the reaction chd* → cyclo[CH2CHCHCHCHCH]* + H* on Mo(110) precovered with 2.3 (Cp) per nm² (1.75 nm² cell, chd: 1,3-cyclohexadiene) was studied in optB88-vdW//rev-vdW-DF2 (remark: the same calculation in rev-vdW-DF2 missed its lab check on clean surfaces' barriers; the clean surface's cell may differ in width), where its change in apparent activation energy relative to the clean surface, both measured from the gas phase equals 0.32 eV.
the reaction AlH3(N(CH3)3)* → AlH3* + N(CH3)3* on Al/Sc-terminated Al3Sc(111) precovered with 2.5 Me-amd per nm² (2.03 nm² cell, Me-amd: N,N'-dimethylacetamidinate) was studied in rev-vdW-DF2 (remark: this method missed its lab check on clean surfaces' barriers; the layer rearranges into a higher form than its reference, and a lower one may exist; only an estimate, as no saddle converged; the clean surface's cell may differ in width), where its change in apparent activation energy relative to the clean surface, both measured from the gas phase equals 0.29 eV.
Within RPBE//rev-vdW-DF2, the reaction Ru(Me-amd)2(CO)2* → Ru(Me-amd)(CO)2* + Me-amd* on Al-terminated RuAl(100) precovered with 14.9 Al per nm² (1.61 nm² cell, Me-amd: N,N'-dimethylacetamidinate) (remark: the surface itself rearranges; the layer is metastable; the clean surface was searched harder than the layer; DFT didn't follow the whole path; it binds differently on the clean surface; the clean surface's value is doubtful) is found to have a change in apparent activation energy relative to the clean surface, both measured from the gas phase of 0.93 eV.
the reaction Ru(CH2CHCHCH2)(PhEt)* → Ru(cyclo[C(CH2CH2)CHCHCHCHCH])(CH2CHCHCH2)* + H* on Ru(10-15) precovered with 5.9 NH per nm² (1.69 nm² cell, PhEt: ethylbenzene) was studied in optB88-vdW//rev-vdW-DF2 (remark: the same calculation in rev-vdW-DF2 missed its lab check on clean surfaces' barriers; the barrier may be far too high, as the path may not begin at the reactant's lowest pose; the layer rearranges into a higher form than its reference, and a lower one may exist; the search may have missed a lower arrangement of the layer; it binds differently on the clean surface), where its change in apparent activation energy relative to the clean surface, both measured from the gas phase equals 1.72 eV.
Within RPBE//rev-vdW-DF2, the surface reaction Si2Cl6(ads) → 2 SiCl3(ads) on Si-terminated CoSi2(111) with 1.8 PF3 per nm² coadsorbed (surface cell area 1.12 nm²) (remark: a lower path, on which other bonds change too, may exist; only an estimate, as no saddle converged; the clean surface's value is doubtful) is found to have a change in apparent activation energy relative to the clean surface, both measured from the gas phase of 1.14 eV.
Within r2SCAN+rVV10//rev-vdW-DF2, the reaction Ni(Me-amd)* → Ni* + Me-amd* on Si-terminated NiSi2(111) precovered with 15.6 Ni per nm² (1.15 nm² cell, Me-amd: N,N'-dimethylacetamidinate) (remark: the same calculation in rev-vdW-DF2 missed its lab check on clean surfaces' barriers; the saddle has no imaginary mode on a rigid slab; the clean surface was searched harder than the layer) is found to have a change in apparent activation energy relative to the clean surface, both measured from the gas phase of 0.36 eV.
the elementary step Ir(CH2CHCH2)3* → Ir(CH2CHCH2)2(CH2CCH2)* + H* on NH-covered Ir(111) with 3.7 preadsorbed NH per nm² (surface cell area 1.61 nm²) was studied in RPBE//rev-vdW-DF2 (remark: counts from the reactant's rearranged layer; the top may be too high, as its layer is in a higher form than the reactant's; the search may have missed a lower arrangement of the layer; the barrier may be too low, as DFT didn't follow the whole path; it binds differently on the clean surface), where its change in apparent activation energy relative to the clean surface, both measured from the gas phase equals 1.03 eV.
Within RPBE//rev-vdW-DF2, the reaction TiCpCl3* → TiCpCl2* + Cl* on Si-terminated C54-TiSi2(111) precovered with 13.9 H per nm² (1.36 nm² cell) (remark: the surface itself rearranges; may include a further rebuilding of the surface; it binds differently on the clean surface) is found to have a change in apparent activation energy relative to the clean surface, both measured from the gas phase of 0.23 eV.
Within RPBE//rev-vdW-DF2, TaF5* → TaF4* + F* on the Al-terminated Al3Ta(110) surface with 3.6 CH3CH(CH2)CH3/nm² preadsorbed (surface cell area 1.4 nm²) (remark: the layer rearranges into a higher form than its reference, and a lower one may exist) is found to have a change in apparent activation energy relative to the clean surface, both measured from the gas phase of 1.82 eV.
Within optB88-vdW//rev-vdW-DF2, the reaction Rh(C2H4)2(acac)* → Rh(C2H4)2* + acac* on Rh(211) precovered with 4.5 Si per nm² (1.78 nm² cell, acac: acetylacetonate) (remark: the same calculation in rev-vdW-DF2 missed its lab check on clean surfaces' barriers; it binds differently on the clean surface) is found to have a change in apparent activation energy relative to the clean surface, both measured from the gas phase of -0.01 eV.
Within r2SCAN+rVV10//rev-vdW-DF2, the reaction SiH3CH3* → SiH2CH3* + H* on Si-terminated IrSi(011) (axes b < a < c) precovered with 4.4 PF3 per nm² (surface cell area 1.57 nm²) (remark: the same calculation in rev-vdW-DF2 missed its lab check on clean surfaces' barriers; the clean surface's value is doubtful) is found to have a change in apparent activation energy relative to the clean surface, both measured from the gas phase of 0.19 eV.
the elementary step SiHCl3* → SiCl3* + H* on the F-precovered (5.1 per nm²) Si-terminated PtSi(011) surface, axes b < a < c (surface cell area 1.58 nm²) was studied in RPBE//rev-vdW-DF2 (remark: it binds differently on the clean surface), where its change in apparent activation energy relative to the clean surface, both measured from the gas phase equals 1.02 eV.